{"compound": "Ge2N", "space_group": "Pm", "method": "DFT (r2SCAN)", "density ρ [g cm⁻³]": 5.31, "formation energy with respect to competing phases [meV/atom]": 92, "cohesive energy Ec [eV atom⁻¹]": 4.19}
{"compound": "K₃Ag₃As₂", "space_group": "R-3m", "method": "HSE06 with spin-orbit coupling", "theoretical band-gap energy [eV]": 1.56}
{"compound": "MgCrF5", "space_group": "C2/c", "method": "r²SCAN+U", "remark": "the magnetic order is undecided", "total magnetic moment per atom [μB/atom]": 0.43}
{"compound": "FeNiB", "space_group": "Fmmm", "system": "start: r²SCAN", "method": "G₀W₀@r²SCAN", "Fermi-level renormalisation factor Z from single-shot GW on r²SCAN": 0.63, "quasiparticle band narrowing at the Fermi energy (G₀W₀ on top of r²SCAN) [%]": 17, "occupied bandwidth from G₀W₀ on top of r²SCAN [eV]": 13.64}